Q: What does LAK on r²SCAN geometries give for a Zn atom (bonded to 4 O at 1.94 to 1.99 Å) in amorphous In-Ga-Zn oxide (In:Ga:Zn = 1:3:6) (defect-free, quenched sample 1) (remark: such values missed their lab check; a learned potential made the glass; the sign means little, as η is near 1)?
A: The ⁶⁷Zn C_Q is -14.7 MHz.

Task: estimate the HSE06 on r²SCAN geometries result for an O atom (neighbours Ga at 1.88 Å (which has 5 O), In at 2.18 Å (5 O), In at 2.31 Å (7 O); 2.91 Å from the defect) at an O vacancy holding two H (charge 0; as two H on metals; the missing O was bonded to 3 In and 1 Zn; nearest metals In at 2.1 Å, In at 2.2 Å, Zn at 2.3 Å, In at 3.1 Å and In at 3.2 Å) in amorphous multicomponent oxide with In, Ga and Zn cations in a mole ratio of 10:1:1 (remark: such values missed their lab check; a learned potential made the glass).
Answer: ¹⁷O NMR quadrupolar coupling parameter C_Q 3.93 MHz and EFG asymmetry parameter η 0.25

Q: What does r2SCAN give for an O atom (bonded to 1 Ga and 3 Zn; 3.69 Å from the defect) at interstitial H (charge -1; as H on metal; nearest metals Ga at 1.5 Å, Ga at 2.8 Å, Zn at 3.0 Å, Ga at 3.1 Å and Zn at 3.7 Å) in reduced-density amorphous InGaZnO4 (ρ = 5.24 g cm⁻³) (remark: such values missed their lab check; a learned potential made the glass; usually not the lowest form at this charge)?
A: The ¹⁷O NMR quadrupolar coupling parameter C_Q is 2.44 MHz and the EFG asymmetry parameter η is 0.61.

Q: What does ωB97M-V//r²SCAN+rVV10 give for the reaction HfBr2* + Cl* + HBr(g) → HfBr3* + HCl(g) at a top Hf atom (originally bonded to 4 O and 3 Cl) on chlorinated (-111)-oriented slab of monoclinic HfO2 with 9.2 × 10¹⁴ chlorine atoms per cm² (cell area 1.31 nm²) (remark: not checked against measurements; includes the strain of a crowded layer; may include a rearrangement of the surface)?
A: The ΔE_rxn for the ligand-uptake step is 0.02 eV.

Q: What does rev-vdW-DF2 give for Al(CH2CHCH2)(CH3)2/CoAl(110) with mixed Al/Co termination (remark: a bond is so stretched that an adsorbate may be little more than its pieces; some starts fell apart, so it may be short-lived)?
A: The ΔZPVE on adsorption is 0 eV, the q_ads (Bader) is -0.03 e, the adsorption-induced work function shift Δφ for a surface area of 0.91 nm² per adsorbate is -0.34 eV and the upper end of the adsorbate's harmonic vibrational spectrum is 3052 1/cm.

Q: What does r²SCAN+rVV10//rev-vdW-DF2 give for MoO((CH3)3CN)/Mo(110) (remark: the same calculation in rev-vdW-DF2 missed its lab check; a ligand is bound by another atom than usual)?
A: The formation energy E_f with respect to solid molybdenum and gaseous CH4, NH3, H2O and H2 is 0.33 eV.

Task: estimate the transition-state theory on r²SCAN+rVV10 result for dicarbonyl(methylcyclopentadienyl)(nitrosyl)molybdenum adsorbed on Pt(111) (clean surface) (lateral cell area 1.07 nm², under 10 Pa of gas) (remark: its electronic state is in doubt).
Answer: log10(equilibrium coverage) of the molecularly adsorbed species at 250 °C, as a fraction of sites and with reactions neglected 0.0

Task: estimate the r²SCAN+rVV10 result for the reaction SnCl2(g) + H* → SnHCl2* (insertion in a surface bond) at a surface Si atom on H-terminated Si(110) (simulation cell of area 1.25 nm²) (remark: its k-points omit Γ, so the gap may be too wide).
Answer: E_HOMO − E_vac of the slab before the reaction step -5.30 eV and vacuum-referenced LUMO level of the slab prior to the reaction -3.23 eV